Simulation summary

Q: What does r2SCAN give for Ba1 Si4 Sr1 (space group #10)?
A: The volume is 24.6 Å³ per atom.

Task: estimate the r2SCAN result for Cu1 Li2 P1 S4 (space group #39).
Answer: volume 18.5 Å³ per atom

Task: estimate the PET-MAD-S 1.6 (machine-learned potential) result for Au2 Rh1 Y1 (space group #119).
Answer: volume 18.5 Å³ per atom

Task: estimate the r2SCAN result for Ba2 Se3 (space group #109).
Answer: volume 32.5 Å³ per atom

Q: What does SOGGA give for B2 RhAl (space group Pm-3m)?
A: The volume is 13.0 Å³ per atom.

Q: What does SevenNet-l3i5 (machine-learned potential) give for LaIrSbO (space group P4/nmm)?
A: The volume is 20.9 Å³ per atom.

Q: What does r2SCAN give for Mo4 Ta1 Ti2 W2 (space group #12)?
A: The volume is 16.0 Å³ per atom.

Q: What does r2SCAN give for Pd4 Sc1 Sn2 Y1 (space group #166)?
A: The volume is 18.5 Å³ per atom.

Q: What does PBEsol give for Ag1 Ca1 In1 Mg1 Se4 (space group #82)?
A: The volume is 28.6 Å³ per atom.

Q: What does r2SCAN give for Cd3 Mg4 S8 Zn1 (space group #1)?
A: The volume is 23.2 Å³ per atom.

Task: estimate the PBEsol result for Ni1 P1 Ti2 (space group #11).
Answer: volume 13.6 Å³ per atom

Q: What does HISS+SOC give for Al3 Co1 Cu2 Li1 Sc1 Zr1 (space group #6)?
A: The volume is 15.7 Å³ per atom.

Task: estimate the rev-vdW-DF2 result for Ga8 S5 Se3 (space group #8).
Answer: volume 23.0 Å³ per atom

Task: estimate the PET-OMat-S (machine-learned potential) result for Ge1 Ir2 Mg4 Si1 (space group #187).
Answer: volume 17.3 Å³ per atom

Task: estimate the PET-OMAD-S (machine-learned potential) result for Mo1 Nb3 Ta2 (space group #38).
Answer: volume 17.2 Å³ per atom

Q: What does PET-OMat-S (machine-learned potential) give for Cr2 Ga1 N1 (space group #160)?
A: The volume is 11.2 Å³ per atom.